Compound	Theory	Remark	n-type Schottky barrier height [eV]	p-type Schottky barrier height [eV]
hexagonal Nb$_4$AlC$_3$(0001)/orthorhombic BaZnOS(010)	r2SCAN+rVV10 with HSE06 band edges	this method failed a lab check: a barrier's change between two metals on one substrate	0.71	2.67
β-Ga$_2$O$_3$(100)–Ti$_4$P$_3$ interface	r2SCAN with HSE06 band edges	this method failed its lab check	0.11	4.07
CdS(0001)–ZrN interface	r2SCAN with HSE06 band edges	this method failed a lab check: a barrier's change between two contacts on one III–V crystal; this method failed a lab check: a barrier's change between two nitrides or other such compounds on Si or Ge	0.27	1.89
Pm-3m FeNi3(111) on R-3m B(10-11)	r2SCAN+rVV10 with HSE06 band edges	this method failed a lab check: a barrier's change between two metals on one substrate	1.61	0.44